First-principles data

* RuO(CH2CHCH2) on the (0001) surface of ruthenium: rev-vdW-DF2 q_Bader(ads) -0.66 e, ΔΦ (after minus before adsorption) at one adsorbate per 1.02 nm² -0.68 eV, upper end of the adsorbate's harmonic vibrational spectrum 3032 cm⁻¹
* CH3OH adsorbed on CH2CHCH2-precovered Mo(110) with 2.7 CH2CHCH2 per nm², periodic surface cell of 1.12 square nanometres: rev-vdW-DF2 q_Bader(ads) -0.05 e, Δφ on adsorption -0.37 eV, upper end of the adsorbate's harmonic vibrational spectrum 3358 cm⁻¹